Crystal, Space group, Case, Method, Remark, Result, expt.
BiSbSe2, No. 156, "neutral Se-on-Bi antisite defect (site 2 of 3), 36-atom host supercell, chemical potentials taken from the elemental phases", PBE+D3, doubtful: it includes the strain energy of another functional's geometry, defect formation enthalpy ΔH_f 1.65 eV, -
Pb2SeTe(11-20), No. 166, film 4.4 angstroms in thickness, DFT (LDA), -, specific surface energy 0.38 J m⁻², -
TaNb2VC3, No. 160, -, DFT (PBEsol), -, density of states within about 0.4 eV of the Fermi energy 0.434 states/eV per atom, -
NbWSSe3, P3m1, "I substituting for Se (site 1 of 3), 1 in 12", optB88-vdW, -, density of states within about 0.4 eV of the Fermi energy 0.312 states/eV per atom, -
GeSi2N4, No. 74, "O atom occupying a N lattice site (next to 1 Ge and 3 Si), 1 out of 16", DFT (r2SCAN), -, cell length a 5.608 angstrom; lattice constant b 5.602 angstrom; lattice parameter c 7.929 angstrom; average distance from the dopant site to its 4 nearest neighbors 2.018 angstrom; change in average atomic volume 1.046 %, -
NbMo(100), No. 65, film 6.4 angstroms in thickness, DFT (PBEsol), -, density of states within about 0.2 eV of the Fermi energy 1.883 states/eV per atom, -
anti-CdI2-type dititanium oxide(10-10), -, film 12.9 angstroms in thickness, DFT (LDA), -, density of states within about 0.2 eV of the Fermi energy 1.041 states/eV per atom, -
Al3N2As, P3m1, "(11-20) surface, 8.2 Å film", DFT (PBE), doubtful: it includes the strain energy of another functional's geometry, specific surface energy 0.41 J m⁻², -
Sc2Al5InO12, R3, -, MACE-MPA-0 (machine-learned potential), -, volume per atom 9.9 Å^3/atom, -
Sb2SSeTe, R3m, "neutral S interstitial, 35-atom cell, from the pure elements", PBE+D3(BJ), -, defect formation enthalpy ΔH_f 1.07 eV, -
ScGaAl2O6, No. 146, "neutral vacancy on the O sublattice (site 2 of 2), 40-atom host supercell, chemical potentials taken from the elemental phases", SevenNet-l3i5 (machine-learned potential), -, defect formation enthalpy ΔH_f 5.96 eV, -
In2GaAl3N6, No. 8, "neutral F interstitial, 36-atom host supercell, chemical potentials taken from the elemental phases", PET-MAD-S 1.6 (machine-learned potential), -, defect formation enthalpy ΔH_f -0.54 eV, -
FeCo6, No. 166, -, MACE-MPA-0 (machine-learned potential), -, second-order elastic constant C44 57.34 GPa; ν_H 0.318; longitudinal sound velocity v_l (polycrystalline) 5.491 km s⁻¹; transverse sound velocity v_t of the polycrystalline aggregate 2.837 km s⁻¹; Debye temperature derived from elastic moduli 423.8 K, -
HfZr2CN2, No. 71, -, SevenNet-l3i5 (machine-learned potential), -, min. optical phonon freq. at Γ (imag. as negative) 118.4 cm^-1, -
MgSnSiO5, No. 38, -, DFT (LDA), doubtful: it includes the strain energy of another functional's geometry, E_form -2.58 eV per atom, -
SnSi3CGe3, No. 8, -, vdW-DF, -, theoretical band gap 0.38 eV, -
CdHgTe2, -, "slab cut parallel to the (11-20) plane, ~7 Å slab cut parallel to {110} of the cubic parent structure, with S occupying the outermost Te sites", DFT (PBE), -, mean nearest-neighbor separation 2.641 angstrom; thickness t measured between outermost atomic centres 4.279 angstrom; distance from a substituted site to the nearest host atom in the film 2.584 angstrom, -
tetragonal zirconium dioxide, -, -, DFT (PBEsol), doubtful: it includes the strain energy of another functional's geometry, E_form -3.52 eV per atom, "ZrO2 (monoclinic, P21/c): formation enthalpy -1100.6 kJ/mol (298 K)"
BaClBr, No. 129, -, DFT (PBEsol), -, theoretical minimum direct band gap 4.277 eV, -
tungsten disulfide, No. 194, -, PBE+D3(BJ), -, electron effective mass 0.50 m₀, -
Mg4ZnO5, No. 12, "As atom occupying an O lattice site (next to 5 Mg and 1 Zn), 1 out of 15", LAK, doubtful: it includes the strain energy of another functional's geometry, substitutional energy 10.35 eV, -
germanium phosphide, -, "neutral vacancy on the P sublattice (site 3 of 3) in a sheet, Ge-rich case, periodic cell with 36 atoms", DFT (PBEsol), doubtful: it includes the strain energy of another functional's geometry, defect formation enthalpy ΔH_f 1.83 eV, -
Ge3C, No. 186, -, DFT (PBE), -, density of states within about 0.4 eV of the Fermi energy 0.142 states/eV per atom, -
YAl2N3, Cmc21, "(110) surface, 15.0 Å film", HSE06@PBE, -, theoretical minimum direct band gap 3.169 eV, -